With RPBE//r2SCAN+rVV10, we obtain for the reaction NH2(surface) + 1/2 Cl2(g) → Cl(surface) + 1/2 N2(g) + H2(g) on β-Si3N4(0001) with 6.0 NH2 and 6.0 NH per nm², after replacing 2.0 NH2 per nm² by Cl (1.50 nm² cell) (remark: not checked against measurements) a mean reaction energy (from zero up to this coverage) of -0.61 eV.
Calculations on the reaction 1/2 Br2(g) → Br(surface) on initially bare Ag(100), after adsorbing 0.8 Br per nm² (1.33 nm² cell) with r2SCAN+rVV10 (remark: this method missed its lab check) yield a mean reaction energy (from zero up to this coverage) of -2.09 eV.
Calculations on the reaction 1/2 Cl2(g) → Cl(surface) on Si(111) bearing one Cl per top Si atom, following adsorption of 3.5 Cl per nm² (1.15 nm² cell) with RPA@PBEsol//r2SCAN+rVV10 (remark: r2SCAN+rVV10 missed its lab check on metals; a rebuilt layer, which a real surface needn't reach) yield a mean reaction energy (from zero up to this coverage) of -0.66 eV.
With RPBE//r2SCAN+rVV10, we obtain for the reaction HCl(g) → HCl(surface, split or whole) on amorphous HfO2, initial OH coverage 6.7 nm⁻², adsorbed HCl amount 3.3 nm⁻² (1.20 nm² cell) (remark: not checked against measurements; a rebuilt layer, which a real surface needn't reach; one patch of a glass that a learned potential made) a mean reaction energy (from zero up to this coverage) of -0.69 eV and a mean reaction energy (from 1.7 per nm² up to this coverage) of -0.61 eV.
Calculations on the reaction S(surface) + HCl(g) + 1/2 H2(g) → Cl(surface) + H2S(g) on monolayer MoS2, after replacing 8.6 S per nm² by Cl (1.40 nm² cell) with r2SCAN+rVV10 (remark: not checked against measurements; a rebuilt layer, which a real surface needn't reach) yield a mean reaction energy (from zero up to this coverage) of 1.18 eV and a mean reaction energy (from 5.7 per nm² up to this coverage) of 0.59 eV.
With r2SCAN+rVV10, we obtain for the reaction 1/2 F2(g) → F(surface) on initially bare Mo(100), after adsorbing 2.5 F per nm² (0.79 nm² cell) (remark: this method missed its lab check; a rebuilt layer, which a real surface needn't reach; r2SCAN+rVV10's magnetism here may be an artefact) a mean reaction energy (from zero up to this coverage) of -4.57 eV and a mean reaction energy (from 1.3 per nm² up to this coverage) of -4.53 eV.
With rev-vdW-DF2//r2SCAN+rVV10, we obtain for the reaction 1/2 H2(g) → H(surface) on initially clean Ni(100) after adsorption of 8.3 H atoms per nm² (0.96 nm² cell) (remark: r2SCAN+rVV10 missed its lab check; its electronic state is in doubt) a mean reaction energy (from zero up to this coverage) of -0.52 eV and a mean reaction energy (from 4.2 per nm² up to this coverage) of -0.56 eV.
With RPBE//r2SCAN+rVV10, we obtain for the reaction OH(surface) + 1/2 Cl2(g) → Cl(surface) + 1/2 O2(g) + 1/2 H2(g) on hydroxylated α-quartz SiO2(0001) (9.7 geminal silanols per nm²) with 6.3 OH per nm² exchanged for Cl (1.44 nm² cell) (remark: not checked against measurements) a mean reaction energy (from zero up to this coverage) of 1.88 eV.
Calculations on the reaction O(surface) + Cl2(g) → 2 Cl(surface) + 1/2 O2(g) on initially bare a-Al2O3 after replacement of 2.7 O/nm² with Cl (2 Cl per O replaced) (1.11 nm² cell) with rev-vdW-DF2//r2SCAN+rVV10 (remark: not checked against measurements; a rebuilt layer, which a real surface needn't reach; one patch of a glass that a learned potential made) yield a mean reaction energy (from zero up to this coverage) of -0.70 eV.
With HSE06//r2SCAN+rVV10, we obtain for the reaction 1/2 F2(g) → F(surface) on initially bare GaN(10-10), after adsorbing 6.1 F per nm² (0.99 nm² cell) (remark: not checked against measurements; a rebuilt layer, which a real surface needn't reach) a mean reaction energy (from zero up to this coverage) of -3.18 eV and a mean reaction energy (from 2.0 per nm² up to this coverage) of -3.33 eV.
Calculations on the reaction HBr(g) → Br(surface) + 1/2 H2(g) on initially unpassivated, dimerized germanium (100) in the buckled p(2×2) structure, after adsorbing 9.4 bromine atoms per nm² (1.28 nm² cell) with r2SCAN+rVV10 (remark: this method missed its lab check on metals; a rebuilt layer, which a real surface needn't reach) yield a mean reaction energy (from zero up to this coverage) of -1.07 eV.
Calculations on the reaction H2S(g) → S(surface) + H2(g) on initially clean Ru(0001) after adsorption of 15.9 S atoms per nm² (0.76 nm² cell) with rev-vdW-DF2//r2SCAN+rVV10 (remark: r2SCAN+rVV10 missed its lab check; a rebuilt layer, which a real surface needn't reach) yield a mean reaction energy (from zero up to this coverage) of -1.19 eV.